Zn on Hf's site near the interface of amorphous HfO2 on amorphous In3GaZn2O8, 0.1 Å into the amorphous In3GaZn2O8 from interface 1, at a site bonded to 6 O by hybrid DFT (HSE06) (remark: one site in one model; a metastable level; this method missed its lab check; includes rebonding) -> ε_vert(-1→-2) − E_VBM(a-In3GaZn2O8) 2.73 eV, Franck-Condon shift in the final state of the -1 → -2 charge transition 1.68 eV, offset ΔQ of the potential energy minima in the configuration coordinate diagram, -1/-2 5.8 amu^½ Å